compound, space group, system, functional, mean-field Curie temperature from linear-response theory [K]
Co3Ni, P63/mmc, transition: Curie, "PBE linear response, mean field", 1993